Simulation summary

Within scalar-relativistic PBE0, an isolated pair of neutral Be and N atoms (lowest electronic state found, relative to the separate atoms) (remark: not checked against measurements) is found to have an E_int at R = 1.2 Å of -0.105 eV and an E_int at R = 1.3 Å of -0.947 eV. Within scalar-relativistic LDA, an isolated Cl⁰–Ar⁰ atom pair (lowest electronic state found, relative to the separate atoms) (remark: not checked against measurements) is found to have an E_int at R = 2.8 Å of -0.209 eV and an E_int at R = 3 Å of -0.169 eV. an isolated P⁰–Ar⁰ atom pair (lowest electronic state found, relative to the separate atoms) was studied in scalar-relativistic PBE0 (remark: not checked against measurements), where its E_int at R = 1 Å equals 82.44 eV, its E_int at R = 1.1 Å equals 53.75 eV, its E_int at R = 1.2 Å equals 34.95 eV, its E_int at R = 1.3 Å equals 22.87 eV, its E_int at R = 1.4 Å equals 15.16 eV and its E_int at R = 1.5 Å equals 10.24 eV. Within scalar-relativistic r2SCAN, an isolated pair of neutral Ni and Mo atoms (lowest electronic state found, relative to the separate atoms) (remark: not checked against measurements) is found to have an E_int at R = 0.6 Å of 1011.8 eV, an E_int at R = 0.7 Å of 542.7 eV, an E_int at R = 0.8 Å of 304.8 eV, an E_int at R = 0.9 Å of 178.7 eV, an E_int at R = 1 Å of 107.3 eV and an E_int at R = 1.1 Å of 64.80 eV.